Crystal	Space group	System	Method	Remark	Result
gaseous Sb(vinyl)Cl2	-	name: dichloro(vinyl)antimony	ωB97M-V without VV10//ωB97X-D3(BJ)	-	dipole moment 3.34 D
WOCl₄(a) → WOCl₃(a) + Cl(a) on the Si-terminated (112) face of the tetragonal polymorph of WSi₂	-	-	harmonic transition-state theory on rev-vdW-DF2	this method missed its lab check on barriers; the barrier may be too low, as DFT didn't follow the whole path; the saddle is mainly another motion than the bond's breaking	log10 of the forward rate constant in s⁻¹ (200 °C) 8.6; log10 of the forward rate constant in s⁻¹ (300 °C) 9.3; log10 of the forward rate constant in s⁻¹ (400 °C) 9.8; log10 of the reaction probability per collision from the gas (300 °C) 0.0
gaseous HfBr(NMe2)2	-	name: bromobis(dimethylamido)hafnium	binary-encounter-Bethe (BEB) theory on Hartree-Fock orbitals with an ωB97M-V threshold	not checked against measurements; Hartree-Fock's electronic state may differ from DFT's	total electron-impact ionization cross section at 8 eV 0.478 Å²; total electron-impact ionization cross section at 10 eV 1.01 Å²; total electron-impact ionization cross section at 12 eV 2.18 Å²; total electron-impact ionization cross section at 15 eV 4.80 Å²; total electron-impact ionization cross section at 20 eV 9.90 Å²; total electron-impact ionization cross section at 30 eV 17.1 Å²
amorphous form of InGaZnO₄	-	Zn atom (bonded to 4 O; 2.55 Å from the defect) at an O vacancy (charge +2; the missing O was bonded to 2 In and 2 Zn; nearest metals Zn at 2.2 Å, In at 2.3 Å, In at 2.4 Å, Zn at 2.5 Å and Zn at 3.4 Å)	LAK on r2SCAN geometries	such values missed their lab check; a learned potential made the glass	quadrupole coupling C_Q of ⁶⁷Zn 28.4 MHz
Ca₇Tl₃N₂	Cmmm	r2SCAN-relaxed structure, c < a < b	r2SCAN + SOC + Boltzmann transport with a constant relaxation time	the same calculation in r2SCAN missed its lab check on Hall coefficients for a constant mean free path; a component's sign depends on the scattering that is assumed; may not be converged; so anisotropic that a polycrystal's value can lie far from the mean	ordinary weak-field Hall coefficient at 295 K (negative if electron-like) (field along a) -0.369 ×10⁻¹⁰ m³/C; ordinary weak-field Hall coefficient at 295 K (negative if electron-like) (field along b) 0.320 ×10⁻¹⁰ m³/C; ordinary weak-field Hall coefficient at 295 K (negative if electron-like) (field along c) 14.4 ×10⁻¹⁰ m³/C; ordinary weak-field Hall coefficient at 295 K (negative if electron-like) (averaged over directions) 4.78 ×10⁻¹⁰ m³/C
hydroxylated (-111) surface of monoclinic HfO₂ with 2.3 terminal and 2.3 bridging OH groups per nm²	-	Br atom (bonded to Hf) of intact adsorbed HfBr4, coverage 0.76 × 10¹⁴ cm⁻²	HSE06 ΔSCF on r2SCAN+rVV10 geometries	its lab check passed, but had no case like this; at best metastable, as a reacted form is lower; a bond of the surface opens	core-level Br 3d5/2 binding energy (from the vacuum level of the adsorbate-free surface, calibrated to one measured line) 73.57 eV
amorphous mixed oxide of indium, gallium and zinc in the atomic proportions 2:2:1	-	Ga atom (neighbours O at 1.79, 1.82, 1.83 and 1.92 Å; nearest metal Zn at 2.89 Å), quenched, defect-free, sample ID 2	r2SCAN ΔSCF	not checked against measurements; a learned potential made the glass	core-level Ga 2p binding-energy shift (relative to its element's mean in the defect-free film) -0.11 eV
zero-bias junction of w-Al₀.₆₇Sc₀.₃₃N(0001) with Co-terminated CoAl(001) on both sides	-	8 cation planes thick, ordered alloy with zigzag chains of the rarer cation, CsCl-type CoAl strained to fit the film, abrupt single-domain model, planes counted from the interface that the polarization points away from	r2SCAN+rVV10	not checked against measurements	out-of-plane polar cation-anion offset in cation plane 7 0.45 Å; out-of-plane polar cation-anion offset in cation plane 8 0.43 Å